Computed values

We ran optB88-vdW//rev-vdW-DF2 on the reaction Rh(EtCp)(chd)* + O* → Rh(chd)* + cyclo[C(CH2CH3)CH(O)CHCHCH]* on Rh(100) (chd: 1,3-cyclohexadiene) (remark: the same calculation in rev-vdW-DF2 missed its lab check; the path may rise further; only an estimate, as no saddle converged) and found that its transition-state energy relative to the separately adsorbed reactants is 0.50 eV.